Q: What does r2SCANh give for MgBeGeO$_{4}$ (Pnma)?
A: The formation enthalpy is -2.53 eV per atom.

Q: What does DFT-r2SCAN give for B$_{23}$C$_{18}$N$_{23}$ (Cm)?
A: The formation enthalpy is -0.96 eV per atom.

Q: What does DFT-r2SCAN give for Y8Ir24B5 (Pm-3m)?
A: The formation enthalpy is -0.70 eV per atom.

Task: estimate the r2SCAN+rVV10 result for Li$_{2}$CuSbSe$_{4}$ (I-42m).
Answer: formation enthalpy -0.64 eV per atom